Crystal	System	Functional	Remark	Result
hydrogen interstitial defect in a-Ga-Zn-O, Ga/Zn = 1/1	EF − E_CBM = 0, Δμ = 0 with respect to ½H2	HSE06	a learned potential made the glass; not checked against measurements; some of its traps are shallow in r2SCAN, and may ionise in a larger cell	standard deviation of the formation energy over sites, charge state -1 0.31 eV
methylated amorphous SiO2 as a model for SiOCH, with 2.8 Si–CH3 nm⁻² and 1.4 OH nm⁻²	reaction C5H10F3OSi* + H* → C5H11F3OSi at a full inhibitor layer of (dimethylamino)dimethyl(3,3,3-trifluoropropyl)silane (bound by SiMe2(C2H4CF3)(NMe2) + H* → SiC5H10F3* + C2H7N; 0.7 per nm²), simulation cell cross-section 1.45 nm²	r²SCAN+rVV10	this method missed its lab check on layers' densities and losses; a higher saddle may lie on the way; from a constrained structure, not a true saddle; one patch of a glass that a learned potential made; the saddle may be that of another motion; the slab may have a lower form	ΔE‡ 6.16 eV